Computed values

In2Al2BAs2P3 in Cm
functional: DFT (r2SCAN)
remark: doubtful
hole conductivity effective mass (directional harmonic mean): 0.362 m0

tetragonal LaScV2O8 in No. 119
functional: DFT-PBEsol
remark: doubtful
hole conductivity effective mass (directional harmonic mean): 1.412 m0

trigonal PbCdSnS3 in No. 156
functional: DFT-PBEsol
hole conductivity effective mass (directional harmonic mean): 0.412 m0
Hill shear modulus: 26.56 GPa
E_VRH: 70.45 GPa
elastic stiffness c11: 101.7 GPa
elastic stiffness c12: 51.29 GPa

rhombohedral Ca2HgI4 in No. 166
functional: SCAN+rVV10
hole conductivity effective mass (directional harmonic mean): 0.728 m0